First-principles data

Compound & Space group & Case & Functional & Remark & Result \\
\hline
In-Zn-O in the amorphous phase (In:Zn at. ratio 1:2) & - & O atom (bonded to 2 In and 1 Zn; 3.60 Å from the defect) at interstitial H (charge -1; as a hydroxyl; nearest metals Zn at 2.5 Å, In at 2.8 Å, Zn at 2.9 Å, Zn at 3.1 Å and In at 3.1 Å) & r2SCAN & not checked against measurements; a learned potential made the glass; it may ionize in a larger cell; metals trap two of the electrons, and in HSE06 such forms are almost never as stable as charge +1; without the cell's charged background, about 0.2 eV higher per unit of positive charge; with the core hole its sign may differ & O 1s BE shift (initial state only) vs. mean O BE of the defect-free film 0.10 eV; initial-state ΔBE(O 1s) vs. the same atom without the defect -0.24 eV \\
B on Si's site with added H near the interface of pseudomorphic Si0.75Ge0.25 on Si(001) & - & 3.4 Å from interface 1 on the Si side & HSE06 & one site in one model; the passivant doesn't stay bonded at the defect & net spin polarization N↑ − N↓ in charge state -2 0.00 Bohr magnetons \\
reduced-density amorphous InGaZnO$_{4}$ (ρ = 5.24 g cm⁻³) & - & O atom (of a hydroxyl; neighbours Ga at 1.94 Å (which has 4 O), Zn at 2.11 Å (4 O), In at 2.24 Å (6 O); H at 0.974 Å; 0.97 Å from the defect) at interstitial H (charge +1; as a hydroxyl; nearest metals Ga at 2.3 Å, Zn at 2.6 Å, In at 2.6 Å, Zn at 3.1 Å and Zn at 3.4 Å), 1 eV line broadening, absolute energy scale set by the measured peak of ZnO & r²SCAN with half a core hole & such values missed their lab check; a learned potential made the glass & O K-edge absorption threshold (taken at a cross-section of 0.25 Mb) 534.84 eV; normalized first moment of the O K-edge XAS spectrum over 528–548 eV 540.34 eV; X-ray absorption peak energy E$_{p}$ (O K edge, 1st of 2 peaks) 538.2 eV; position of the 2nd of 2 oxygen K-edge absorption peaks 542.4 eV \\
RuAl & Pm-3m & Bi migration by the vacancy mechanism, on Al's site, paired with a vacancy of Al & optB86b-vdW on r²SCAN geometries & not checked against measurements; a structure wasn't relaxed in its final electronic state; an upper bound; activation energies built on it missed their lab check & 3D migration barrier 3.23 eV; highest saddle-point energy for solute jumps, relative to the most stable solute–vacancy pair 2.83 eV \\
reaction Ti(CH$_{3}$)Cl$_{3}$* + AlI$_{2}$* → Ti(CH$_{3}$)Cl$_{2}$* + AlClI$_{2}$* on the Al-terminated Al$_{3}$Ti(110) surface & - & - & harmonic transition-state theory on r²SCAN+rVV10//rev-vdW-DF2 & the same calculation in rev-vdW-DF2 missed its lab check on barriers; may include the slab's own magnetism & log10 of the forward rate constant in s⁻¹ at 200 °C, per site at unit coverages 8.7; log10 of the forward rate constant in s⁻¹ at 300 °C, per site at unit coverages 9.5; log10 of the forward rate constant in s⁻¹ at 400 °C, per site at unit coverages 10.0; log10 of the reverse rate constant in s⁻¹ at 300 °C, per site at unit coverages 10.5 \\
H interstitial in amorphous In-Ga-Zn-O (In:Ga:Zn = 10:1:1) & - & number of atoms: 177, sample index: 2 & r²SCAN + transition-state theory & a learned potential made the glass; not checked against measurements & D$_{H}$/D$_{D}$ at 100 °C 1.6; D$_{H}$/D$_{D}$ at 200 °C 1.6; D$_{H}$/D$_{D}$ at 300 °C 1.5; D$_{H}$/D$_{D}$ at 400 °C 1.5 \\
amorphous Ta2O5 with 4.7 OH per nm² & - & C atom (in C6H17HfN2O; bonded to 3 H and N; one of 2 alike) of the adsorbed product of the step O-Hf(NEtMe)3* + H2O → O-Hf(NEtMe)2(OH)* + HNEtMe (earlier: Hf(NEtMe)4 binds at O-H and loses NEtMe as HNEtMe), coverage 0.79 per nm² & r²SCAN ΔSCF on r²SCAN+rVV10 geometries & not checked against measurements; one small patch, and a learned potential made the glass; the surface is metastable, as it has a lower form; the product may have lower forms & C 1s binding-energy shift relative to gas-phase Hf(NEtMe)4 (C bonded to 3 H and N), averaged over 4 atoms of this kind -0.74 eV; C 1s ΔE$_{i}$, initial-state part, relative to C bonded to 3 H and N in gaseous Hf(NEtMe)4, averaged over 4 such atoms -0.06 eV; ΔE$_{FS}$ for C 1s relative to C bonded to 3 H and N in gaseous Hf(NEtMe)4, mean of 4 such atoms -0.68 eV \\
reaction Si$_{3}$H$_{8}$* → SiH$_{3}$SiH$_{2}$* + SiH$_{3}$* on Ni/Si-terminated NiSi(111) precovered with 6.9 Cl per nm² & - & surface cell area 1.16 nm² & r²SCAN+rVV10//rev-vdW-DF2 & the same calculation in rev-vdW-DF2 missed its lab check on clean surfaces' barriers; an adsorbed state may be short-lived & activation energy from the adsorbed reactant 2.03 eV \\
zinc-blende ZnS & F-43m & interstitial P & DD-RSH-CAM & a lower state may be missing; this method missed its lab check & ε(+1/+3) − E$_{v}$ 0.97 eV; E$_{c}$ − ε(+1/+3) 3.12 eV; ε(0/+1) − E$_{v}$ 2.06 eV; E$_{c}$ − ε(0/+1) 2.04 eV; ε(-1/0) − E$_{v}$ 2.52 eV; E$_{c}$ − ε(-1/0) 1.58 eV \\
SiH$_{2}$(OCH$_{3}$)$_{2}$ + H$_{2}$ → SiH$_{3}$OCH$_{3}$ + CH$_{3}$OH (gas-phase protonolysis) & - & - & transition-state theory with Eckart tunneling on ωB97M-V//ωB97X-D3(BJ) & this method missed its lab check on rates & log10 of the high-pressure-limit rate constant (cm³ molecule⁻¹ s⁻¹) at 100 °C -42.2; log10 of the high-pressure-limit rate constant (cm³ molecule⁻¹ s⁻¹) at 200 °C -35.8; log10 of the high-pressure-limit rate constant (cm³ molecule⁻¹ s⁻¹) at 300 °C -31.7; log10 of the high-pressure-limit rate constant (cm³ molecule⁻¹ s⁻¹) at 400 °C -28.7 \\
gas-phase reaction Mo(MeCp)(CO)(NO) + Si(OH)(OSiH3)3 → MoH(OSi(OSiH3)3)(MeCp)(CO)(NO) & - & second reactant: a molecular model of a lone silanol; surface modeled: silica & ωB97X-D3(BJ) & the path may end in a higher isomer of the product & H–O distance in the product (broken bond) 3.50 angstrom; MBO(H···O) for the cleaved bond in the product 0.00; length of the newly formed Mo–H bond in the product 1.69 angstrom; Mayer bond index for the Mo-H bond formed in the product 0.78; length of the newly formed Mo–O bond in the product 2.05 angstrom; Mayer bond index for the Mo-O bond formed in the product 0.66 \\
amorphous HfO$_{2}$ sandwiched between TiN(001) electrodes & - & added O atom (bonded to 2 Hf at 1.95 to 2.03 Å and 1 Ti at 2.01 Å; 1.9 Å into the amorphous HfO2 from the electrode's outer plane) at interstitial O (1.9 Å into the amorphous HfO2 from the electrode's outer plane) in a stack & PBEsol ΔSCF on r²SCAN geometries & atoms' shifts narrowly missed their lab check; one small model of the interface; the stack has a lower, rebuilt form; includes a wider rearrangement of the stack; atoms move off their sites; the shift's zero is unsure by a few tenths of an eV & O 1s core-level shift relative to the mean binding energy 3 to 5.5 Å from the metal in defect-free amorphous HfO$_{2}$ -0.48 eV; O 1s initial-state BE shift relative to the average for atoms between 3 and 5.5 Å from the metal in pristine amorphous HfO$_{2}$ -0.31 eV; O 1s core-level shift due to final-state effects, taking as reference the mean line 3 to 5.5 Å from the metal in the defect-free amorphous HfO$_{2}$ layer -0.17 eV \\
Ga-Zn-O in the amorphous phase (Ga:Zn at. ratio 5:1) & - & O atom (neighbours Ga at 1.81 Å (which has 4 O), Ga at 1.83 Å (4 O), Zn at 2.08 Å (5 O); 2.68 Å from the defect) at an O vacancy (charge 0; the missing O was bonded to 3 Ga; nearest metals Ga at 1.6 Å, Ga at 1.7 Å, Ga at 2.3 Å, Ga at 3.2 Å and Ga at 3.3 Å) & r2SCAN & not checked against measurements; a learned potential made the glass; includes a lasting rearrangement of the glass; with the core hole its sign may differ & O 1s BE shift (initial state only) vs. mean O BE of the defect-free film -0.20 eV; initial-state ΔBE(O 1s) vs. the same atom without the defect -0.28 eV \\
hexagonal GaN & - & In$_\text{Ga}$-O$_\text{N}$ pair, charge +1, atom: N with 3 Ga at 1.93 to 1.94 Å and 1 In at 2.09 Å, 2.1 Å from the defect & HSE06 ΔSCF on r²SCAN geometries & such values missed their lab check & N 1s core-electron binding energy shift (ΔCEBE) relative to the pristine lattice 0.34 eV \\
gas-phase dissociative ionization e⁻ + HfCp(NMe2)2 → HfCp(NMe2) + NMe2⁺ (rearranged) + 2 e⁻ & - & - & B2GP-PLYP-D3(BJ)//ωB97X-D3(BJ) & not checked against measurements & minimum energy thermochemically required for the reaction at 0 K 9.81 eV \\
one H2 molecule on free-standing graphene with a 16-atom hole (four rings, fused as in pyrene) whose 10 rim atoms are replaced by O & - & - & RPBE-D3(0) on r²SCAN+rVV10 geometries & r2SCAN+rVV10 missed its lab check on the few such cases measured; partly strain, at r2SCAN+rVV10's lattice constant; only a gas that has settled in a well meets a barrier & ΔE$_{TS}$ for permeation (vs. free gas) -0.047 eV \\
near-interface H_i at the GaAs(001)/pseudomorphic In$_{0.5}$Ga$_{0.5}$P interface & - & interface 1, 4.2 Å into the GaAs, charge-dependent bonding: 1 As + 1 Ga (q = +1), 1 Ga (q = -1) & HISS & one site in one model; its depth differs with its charge; the same calculation in HSE06 missed its lab check & U_eff (q = 0) -0.75 eV \\
(110)-oriented GaP surface, otherwise free of adsorbates & - & reaction Ga(CH3)2* → GaCH3* + CH3* (decomposition of an adsorbed fragment; the group's CH3 moves to a surface Ga atom that is bonded to its site, and its Ga atom bonds to a surface Ga atom that is bonded to its site) at two bonded surface atoms (Ga-CH3 and P-Ga(CH3)2), 1.25 nm² supercell & transition-state theory on r²SCAN+rVV10 & this method missed its lab check on barriers & log10 of the first-order rate constant for barrier crossing in 1/s at 400 °C 8.2; log10 of the first-order rate constant for barrier crossing in 1/s at 550 °C 9.0; log10 of the first-order rate constant for barrier crossing in 1/s at 700 °C 9.5 \\
OH-saturated 4H-SiC(0001), each outermost Si carrying one OH & - & ordered monolayer of the aminosilane C16H37NSi (O-H* + R-SiMe2(NMe2) → O-SiMe2R* + HNMe2, R = dodecyl), packing density 2.04 molecules/nm², 1 per supercell & BEEF-vdW on rev-vdW-DF2 geometries & this kind of calculation missed its lab check; on the hexagonally stacked one of this polytype's two terraces; such changes were mostly too negative; the uncoated slab has two close forms, which differ in work function & ΔWF upon coating (vacuum-level offset, band bending not included) 0.07 eV \\
Ru(0001) with 1.0×10¹⁴ cm⁻² I adsorbed on the terrace & - & etch step *RuI + *I → RuI2(g) (the Ru is an adatom, and takes I from the terrace), 1.01 nm² surface cell & r²SCAN+rVV10 & the initial surface has a lower form; the open-shell product is less sure & ZPE(separated products) − ZPE(reactants) -0.04 eV \\
substitutional Zn on an Hf site near the amorphous HfO$_{2}$/amorphous InGaZn$_{4}$O$_{7}$ interface & - & 1.9 Å from interface 2 in a-HfO$_{2}$, coordinated by 8 O & TASK & one site in one model; includes a wider rearrangement of the stack; involves a charge at which the stack's own anions bond to each other; not converged with the cell's size; a charge may be bound only by the small cell; the same calculation in HSE06 missed its lab check & U_eff (q = -1) -1.18 eV \\
AlAs & F-43m & recoiling Al atom, bonded to 4 As, 144-atom cell at 0 K, kicked along [1 1 0.17], 28° from pointing at a bonded neighbour, on a line that passes 0.5 Å from the Al atom 4.0 Å ahead & r²SCAN molecular dynamics & - & peak kinetic energy of any non-PKA atom (6.91 eV recoil) 1.9 eV; peak kinetic energy of any non-PKA atom (8.29 eV recoil) 2.3 eV; peak kinetic energy of any non-PKA atom (9.95 eV recoil) 2.7 eV; peak kinetic energy of any non-PKA atom (11.9 eV recoil) 3.1 eV; peak kinetic energy of any non-PKA atom (14.3 eV recoil) 3.6 eV; peak kinetic energy of any non-PKA atom (15.7 eV recoil) 3.9 eV \\
(-111)-oriented monoclinic HfO$_{2}$ with a hydroxylated surface holding 2.3 terminal OH, 2.3 bridged OH and 2.3 H$_{2}$O per square nanometre & - & F atom (in C4F5; bonded to C; F-C 1.36 Å; one of 3 alike) of reacted hexafluorobutadiene (split into F (on Hf) and C4F5 (on O)), coverage = 0.76/nm2 & HSE06 ΔSCF on r²SCAN+rVV10 geometries & not checked against measurements; other products may be lower & core-level F 1s binding-energy shift (relative to F bonded to C in gaseous C4F6, a weighted mean over 6 such atoms) -2.36 eV \\
α-Al$_{2}$O$_{3}$ & - & Ga$_\text{Al}$-Zn$_\text{Al}$ pair, charge 0, spin 1/2, about C1 symmetry, nucleus: Zn with 5 O at 1.91 to 2.16 Å, part of the defect, 2.26 Å from the atom with the most spin & r²SCAN on HSE06 geometries & HSE06, which gave the structure, may spread the hole too far & C$_{Q}$(⁶⁷Zn) 29.8 MHz; atomic spin population (Voronoi partitioning) 0.090 electrons \\